Compound & Case & Functional & Remark & Minimum log10 ratio of the uptake rate on Ru(0001) to that on SiO$_{2}$ at 150 °C & Minimum log10 ratio of the uptake rate on Ru(0001) to that on SiO$_{2}$ at 250 °C & Upper limit of the log10 uptake-rate ratio Ru(0001)/SiO$_{2}$ at 150 °C & Upper limit of the log10 uptake-rate ratio Ru(0001)/SiO$_{2}$ at 250 °C \\
\hline
Ru(0001) (clean) vs. a-SiO$_{2}$ (4.1 OH nm⁻²) & initial uptake of bis(acetylacetonato)dicarbonylruthenium after the inhibitor (dimethylamino)trimethylsilane (100 Pa; a full layer wherever it stays), precursor pressure at the surface 10 Pa & transition-state theory on rev-vdW-DF2//r2SCAN+rVV10 (no better than guessing on published processes) & this method missed its lab check on sticking probabilities; first steps on ideal surfaces, not a film's selectivity; one patch of a glass that a learned potential made; the limits are for a further step that takes 1 s or no time; the slab has a lower form; this approach missed its lab check on selectivity; uptake on Ru(0001) is rough; uptake on SiO2 is rough & 29.1 & 22.8 & 30.3 & 24.6 \\